According to r2SCAN+rVV10, a one-layer-thick CuInP2S6 sheet with a CuInP2S6-type crystal structure (at -2% biaxial strain, in a form with the mobile ion in the middle plane, moved towards the other metal, on the polar form's lattice) (remark: not checked against measurements) has an energy relative to the polar form of 186.01 meV per 10-atom cell.